rhombohedral RhCo4Ni2 (R3m) ((0001)-plane biaxial strain: +3%) was studied in PET-OMat-S (machine-learned potential), where its strain-induced change in total energy equals 24.16 meV per atom and its half-trace of the in-plane stress tensor (compression negative) equals 10.76 GPa.
Within PET-OMat-S (machine-learned potential), rhombohedral RbGeI3 (R3m) is found to have a stiffness matrix element C44 of 3.57 GPa, a νH of 0.236, a polycrystalline P-wave velocity of 1.793 km s⁻¹, a transverse elastic wave velocity in the polycrystal of 1.054 km s⁻¹ and a ΘD (elastic) of 96.73 K.
Within r2SCAN+SOC, trigonal In2AlAsSb2 (P3m1) (remark: doubtful) is found to have a density of states within about 0.2 eV of the Fermi energy of 0.024 states/eV per atom.
Li3P (P6/mmm) was studied in PBE, where its G_VRH equals 14.91 GPa, its polycrystalline Young's modulus (Hill) equals 38.26 GPa, its stiffness matrix element C11 equals 78.47 GPa, its stiffness matrix element C12 equals 11.41 GPa and its stiffness matrix element C13 equals 0.23 GPa.
orthorhombic WTi2VO8 (Pmmm) was studied in PW91, where its mean atomic volume equals 10.8 Å³/atom.
Within r2SCAN, trigonal Ta2NbN3 (P3) is found to have a unit-cell edge length a of 5.216 Å, a unit cell dimension c of 5.819 Å, a density of 12.03 g/cc, a mean nearest-neighbour distance of 2.085 Å, a minimum first-shell coordination distance d_min of Nb of 2.053 Å and a first-shell Nb bond distance (max.) of 2.184 Å.
Cu2Cr2PAs (P4mm) was studied in LDA, where its density of states within about 0.2 eV of the Fermi energy equals 0.570 states/eV per atom, its spin polarization ratio near the Fermi energy equals -1.30 % and its maximum site-projected spin moment equals 2.176 μB.
Al4Te2SeS (P3m1) (+1.5% biaxial strain in the (0001) plane) was studied in PBE+D3(BJ), where its lattice strain perpendicular to the (0001) planes equals -0.896 %.
orthorhombic ordered In1.5Al0.5NSb (Pmm2) was studied in PET-OMAD-S (machine-learned potential), where its enthalpy of formation equals 0.05 eV atom⁻¹.
Within PBE, a sheet of Pb2SSe (-2% uniaxial strain in its plane, at right angles to a shortest lattice vector) is found to have a unit-cell edge length a of 4.368 Å, a lattice parameter b of 4.287 Å, a mean nearest-neighbour distance of 2.762 Å, a distance between the outermost atomic planes of 2.815 Å, a minimum first-shell coordination distance d_min of S of 2.706 Å and a first-shell S bond distance (max.) of 3.167 Å.
trigonal ordered W0.5Mo0.5Se0.5S0.5Te (P3m1) (uniaxially strained by -1.6% along [11-20]) was studied in rev-vdW-DF2 (remark: doubtful), where its electron effective mass equals 0.54 m0.
Within LDA, monoclinic Pb6S5Se (C2/m) (at p = 4 GPa) is found to have a mean atomic volume of 23.5 Å³/atom.
hexagonal Nb3Co3Ge2Si (P-62m) was studied in PET-OMat-S (machine-learned potential), where its bulk modulus B0 equals 188 GPa.
Within vdW-DF-C09, wurtzite Si0.5Ge0.5 (uniaxial [11-20] strain of -4.5%, laterally clamped) (remark: doubtful: the gap is so narrow that the bands may be crossed or inverted) is found to have a calculated band gap of 0.06 eV. Measurements on Si0.5Ge0.5 (alloy, amorphous) find an optical gap of 1.45 eV (film, hydrogenated a-Si,Ge:H, about 50 at.% Ge, glow discharge, Tauc plot).
GeHf2O6 (C222) (+1.5% biaxial strain in the (100) plane) was studied in PBEsol, where its mean atomic volume equals 21.9 Å³/atom.
Within WC, Sn5S3Se2 (R-3m) is found to have a mean atomic volume of 25.4 Å³/atom.